DFT results

SevenNet-l3i5 (machine-learned potential) predicts that NaLiGa2Te4 (I-4, #82) has a formation energy from the elements of -0.6 eV per atom. vdW-DF2 gives the neutral point defect Pd_i in PtPdTe2Se2 (P3m1, #156) (36-atom cell, from the pure elements) (remark: doubtful: it includes the strain energy of another functional's geometry) an energy of formation of 2.3 eV.